DFT results

Task: estimate the DFT-HSE06 result for a Si dangling bond (backed by three Si, a centre of the Pb family) with added F near the interface of Si2N2O/Si(001) (depth in Si = 0.9 Å, relative to interface 1) (remark: one site in one model; the site was built around H, so may be tight; a lower structure may be missing; not checked against measurements).
Answer: energy required to remove the F atom to a free neutral atom at fixed defect charge 0 5.34 eV, E_bind (isolated F atom reference, EF = E_VBM(Si), > 0 if bound) 5.21 eV, F binding energy with respect to the isolated atom, Fermi energy at the centre of the Si band gap (positive if binding is favourable) 5.34 eV and dissociation energy to release a free F atom with the Fermi level at the CBM of Si (positive if bound) 5.32 eV